Computed values

crystal & symmetry & system & theory & result \\
\hline
Rb2TeS2 & Cmc21 & +3% biaxial strain in the (001) plane, other dimensions held & r2SCAN & frequency of the lowest Γ-point optical mode (negative values denote imaginary frequencies) 34.63 cm⁻¹; ε$_{∞}$ (isotropic average) 4.341; polarization-averaged long-wavelength refractive index 2.084 \\
Sc$_{2}$HfZn & P4/mmm, tetragonal & - & r2SCAN & density 6.627 g/cc; nearest-neighbor distance averaged over all atoms 2.979 angstrom; cell length a 3.212 angstrom; c 8.105 angstrom; mean bond length between the Hf site and its 12 nearest neighbours 3.195 angstrom \\